With r2SCAN, we obtain for TaGaAl (space group Cmcm) a ratio of absorption cross-section to particle volume for a small sphere suspended in water at wavelengths of 400 to 700 nm of 12 μm²/μm³ and a ratio of absorption cross-section to particle volume for a small sphere suspended in water at wavelengths of 700 to 1350 nm of 5.7 μm²/μm³.
Calculations on Bi4CuTe7 (space group P-3m1) with r²SCAN+rVV10 yield a ratio of absorption cross-section to particle volume for a small sphere suspended in water at wavelengths of 400 to 700 nm of 6.6 μm²/μm³ and a ratio of absorption cross-section to particle volume for a small sphere suspended in water at wavelengths of 700 to 1350 nm of 1.5 μm²/μm³.
With r2SCAN, we obtain for Mn2NbAl (space group P4/mmm) a ratio of absorption cross-section to particle volume for a small sphere suspended in water at wavelengths of 400 to 700 nm of 12 μm²/μm³ and a ratio of absorption cross-section to particle volume for a small sphere suspended in water at wavelengths of 700 to 1350 nm of 5.6 μm²/μm³.
Calculations on Ba2SrGe6 (space group Immm) with r2SCAN yield a ratio of absorption cross-section to particle volume for a small sphere suspended in water at wavelengths of 400 to 700 nm of 9.2 μm²/μm³ and a ratio of absorption cross-section to particle volume for a small sphere suspended in water at wavelengths of 700 to 1350 nm of 7.8 μm²/μm³.
With r2SCAN, we obtain for Mg2AgIn3 (space group Pmm2) a ratio of absorption cross-section to particle volume for a small sphere suspended in water at wavelengths of 400 to 700 nm of 7.4 μm²/μm³ and a ratio of absorption cross-section to particle volume for a small sphere suspended in water at wavelengths of 700 to 1350 nm of 1.6 μm²/μm³.
With r2SCAN, we obtain for CoNi (space group P4/nmm) a ratio of absorption cross-section to particle volume for a small sphere suspended in water at wavelengths of 400 to 700 nm of 13 μm²/μm³ and a ratio of absorption cross-section to particle volume for a small sphere suspended in water at wavelengths of 700 to 1350 nm of 3.3 μm²/μm³.
Calculations on AgZn2 (space group Fd-3m) with r2SCAN yield a ratio of absorption cross-section to particle volume for a small sphere suspended in water at wavelengths of 400 to 700 nm of 11 μm²/μm³ and a ratio of absorption cross-section to particle volume for a small sphere suspended in water at wavelengths of 700 to 1350 nm of 4.1 μm²/μm³.
Calculations on SrMoNiP2 (space group I-4m2) with r2SCAN yield a ratio of absorption cross-section to particle volume for a small sphere suspended in water at wavelengths of 400 to 700 nm of 17 μm²/μm³ and a ratio of absorption cross-section to particle volume for a small sphere suspended in water at wavelengths of 700 to 1350 nm of 5.8 μm²/μm³.